Computed values

HfO2 (P42/nmc), (100) surface, 9.0 Å film
functional: HSE06@PBE
calculated VBM–CBM gap: 4.76 eV
expt.: bulk HfO2 (phase not stated): band gap = 5.6 eV

Al<sub>4</sub>AsIn<sub>4</sub>P<sub>4</sub>Sb<sub>3</sub> (Cm, #8)
functional: SevenNet-l3i5 (machine-learned potential)
bulk elastic modulus: 54 GPa